DFT results

otherwise clean Si (001)-2×1 surface with −3.0% in-plane lattice strain, reaction BH2* → BH* + H* (decomposition of an adsorbed fragment; the group's H moves to a surface Si atom that is three or more bonds from its site, and its B atom bonds to a surface Si atom that is two bonds from its site) at the two atoms of one dimer (Si-BH2 and Si-H), 2.22 nm² slab cell by transition-state theory on rev-vdW-DF2//r2SCAN+rVV10 (remark: r2SCAN+rVV10 missed its lab check on barriers; a state with two lone dangling bonds may have a lower, spin-polarized form; the surface rearranged as it relaxed) => log10(k/s⁻¹) at 400 °C 1.9, log10(k/s⁻¹) at 600 °C 4.6, log10(k/s⁻¹) at 800 °C 6.3, log10(k/s⁻¹) at 1000 °C 7.5
α-cristobalite SiO2(101) with 4.9 single Si-OH groups per nm², reaction O-Si(nPr)(OMe)2* + H2O → O-Si(nPr)(OH)(OMe)* + MeOH (co-reactant's ligand exchange; following O-H* + Si(nPr)(OMe)3 → O-Si(nPr)(OMe)2* + MeOH; the grafted Si is bonded to one O of the surface), 1.63 nm² slab cell by transition-state theory on ωB97M-V//r2SCAN+rVV10 (remark: r2SCAN+rVV10 missed its lab check on barriers; a higher saddle may lie on the way) => lg(k/s⁻¹), adsorbed state → TS, at 300 °C -0.4, lg(k/s⁻¹), adsorbed state → TS, at 400 °C 1.3